[r²SCAN+rVV10 with HSE06 band edges] BaMg2P2 (0001) [P-3m1]/Bi4O7 (010) [P-1] interface: valence band offset ΔEv (positive if lower in Bi4O7) = 1.18 eV, conduction band offset ΔEc (positive if lower in Bi4O7) = 0.85 eV